Simulation summary

Sc<sub>8</sub>Te (No. 139) by r2SCAN → DOS at E<sub>F</sub> with SOC 0.92 per eV per atom
Ti<sub>4</sub>Co<sub>7</sub>Sn<sub>6</sub> (No. 166) by r2SCAN → DOS at E<sub>F</sub> with SOC 0.44 per eV per atom
Hf<sub>4</sub>RhIn (No. 123) by r2SCAN → DOS at E<sub>F</sub> with SOC 0.57 per eV per atom
HfNbSnB (P-3m1) by r2SCAN → DOS at E<sub>F</sub> with SOC 0.45 per eV per atom
SrPtGa2Ge (Imm2) by r2SCAN → DOS at E<sub>F</sub> with SOC 0.34 per eV per atom
PaRhIn5 (P4/mmm) by r2SCAN → DOS at E<sub>F</sub> with SOC 0.64 per eV per atom
HoOs<sub>2</sub>Si<sub>2</sub> (No. 139) by r2SCAN → DOS at E<sub>F</sub> with SOC 0.52 per eV per atom
Co5Sn7 (I4mm) by r2SCAN → DOS at E<sub>F</sub> with SOC 0.41 per eV per atom
Ca<sub>2</sub>MgPt<sub>2</sub> (No. 15) by r2SCAN → DOS at E<sub>F</sub> with SOC 0.36 per eV per atom, cohesive energy including spin-orbit coupling 4.13 eV per atom
La<sub>2</sub>Pt<sub>4</sub>GaAl<sub>3</sub> (No. 115) by r2SCAN → DOS at E<sub>F</sub> with SOC 0.65 per eV per atom
La6BiSb3Te2 (C2/m) by r2SCAN+rVV10 → DOS at E<sub>F</sub> with SOC 0.38 per eV per atom
Tl<sub>2</sub>MnU<sub>2</sub>Se<sub>6</sub> (No. 12) by r2SCAN+rVV10 → DOS at E<sub>F</sub> with SOC 0.23 per eV per atom